| compound | symmetry | functional | volume [Å³/atom] |
|---|---|---|---|
| ZrNb3Ti4Ge4 | Amm2 | DFT-r2SCAN | 16.8 |